{"formula": "InGaS2", "case": "sheet", "xc": "PET-OMat-S (machine-learned potential)", "mean in-plane Young's modulus of the sheet [N/m]": 58.17}
{"formula": "Bi2Te2S", "case": "sheet", "xc": "DFT-PBE", "mean in-plane Young's modulus of the sheet [N/m]": 51.23}